## KLi₂AcBi₂ (P3̄m1, trigonal)
r²SCAN results
E_f: -0.86 eV atom⁻¹

## BiPdO₂Br (I4mm, tetragonal)
r2SCANh results
computed bandgap: 1.35 eV

## La₃Mn₃Fe₂O₁₂ (P1, triclinic)
r²SCAN results
E_f: -2.63 eV atom⁻¹

## CsPSO₆ (P2₁/m, monoclinic)
r²SCAN results
density ρ: 3.62 g cm⁻³
energy relative to the most stable decomposition products: 71 meV atom⁻¹
cohesive energy per atom: 4.53 eV atom⁻¹

## BaReO₃ (C2/m, monoclinic)
r²SCAN results
mean atomic volume: 17.2 A^3/atom

## Cu₅FeS₄ (P4̄2m, tetragonal)
r²SCAN results
magnetic moment per atom: 0.00 μ_B/atom

## BaB₂S₄ (Cc, monoclinic), start: r²SCAN
G0W0 from r2SCAN results
minimum direct band gap Eg (G0W0 on r2SCAN): 4.48 eV
G₀W₀/r²SCAN gap difference Eg(direct) − Eg(fundamental): 0.09 eV

## ZnTe (zinc telluride) (P6₄22, hexagonal)
HSEsol results
E_f: -0.44 eV atom⁻¹
observed: ZnTe (zincblende (B3), F-43m): formation enthalpy -120 kJ/mol (298 K)

## KNaAlF5 (P4/mmm)
r2SCAN+rVV10 results
magnetic moment per atom: 0.00 μ_B/atom

## DyAu6In (Pmmn)
GGA-PBE results
mean atomic volume: 19.6 A^3/atom

## GdPtGe (Pnma, orthorhombic)
r²SCAN results
E_f: -1.17 eV atom⁻¹

## CsKPt₂Te₄ (Cm, monoclinic)
GGA-PBE results
density ρ: 6.15 g cm⁻³
energy relative to the most stable decomposition products: 69 meV atom⁻¹
cohesive energy per atom: 3.40 eV atom⁻¹

## YSF (P63/mmc)
r²SCAN results
density ρ: 3.92 g cm⁻³
cohesive energy per atom: 5.96 eV atom⁻¹
observed: density 3.97 g/cm³ (hexagonal β, X-ray density)

## T-lanthanum cuprate (I4/mmm, tetragonal)
r2SCAN linear response, mean field results
linear-response MFA antiferromagnetic transition temperature T_N: 475 K

## CsMn₄As₃ (P4/mmm, tetragonal)
r²SCAN results
B0: 34 GPa

## MgAl₂ZrN₄ (R3m, rhombohedral)
HSE results
computed minimum vertical gap between the valence and conduction bands: 2.36 eV